{"formula": "Cs2ZrO3", "sg": "Cmcm", "xc": "G₀W₀@r2SCAN", "min. Eg^dir (G0W0, r2SCAN start) [eV]": 6.19, "lowest direct bandgap relative to the fundamental bandgap (one-shot GW from r2SCAN) [eV]": 0.03}